PBEsol ΔSCF on r²SCAN+rVV10 geometries run on bare (100)-oriented silicon surface with asymmetric dimers in a primitive (2×2) pattern, Pt atom (in C2H6Pt; bonded to 2 C, and to 2 Si of the surface) of reacted Pt(MeCp)Me3 (split into C8H13Pt (on Si) and CH3 (on Si)), surface concentration Γ = 0.85 nm⁻² (remark: not checked against measurements; other products may be lower; less sure for a transition metal in a compound) finished: core-level Pt 4f7/2 binding-energy shift (relative to Pt bonded to 8 C in gaseous Pt(MeCp)Me3) = -1.28 eV
PBEsol ΔSCF on r²SCAN+rVV10 geometries run on pristine iridium (111) substrate, Pt atom (bonded to 6 C) of intact adsorbed Pt(MeCp)Me3, surface concentration Γ = 0.98 nm⁻² (remark: not checked against measurements; a charge-transfer final state, so the main line may lie higher; less sure for a transition metal in a compound) finished: core-level Pt 4f7/2 binding-energy shift (relative to Pt bonded to 8 C in gaseous Pt(MeCp)Me3, after adding the adsorbate-free surface's work function) = -0.11 eV
r²SCAN ΔSCF on r²SCAN+rVV10 geometries run on bare, unpassivated (0001) surface of the α polymorph of Al2O3, Pt atom (bonded to 8 C) of intact adsorbed Pt(MeCp)Me3, surface concentration Γ = 0.73 nm⁻² (remark: not checked against measurements; less sure for a transition metal in a compound) finished: core-level Pt 4f7/2 binding-energy shift (relative to Pt bonded to 8 C in gaseous Pt(MeCp)Me3) = 0.16 eV, initial-state part of the Pt 4f7/2 shift (relative to Pt bonded to 8 C in gaseous Pt(MeCp)Me3) = 0.89 eV, final-state (screening) part of the Pt 4f7/2 shift (relative to Pt bonded to 8 C in gaseous Pt(MeCp)Me3) = -0.73 eV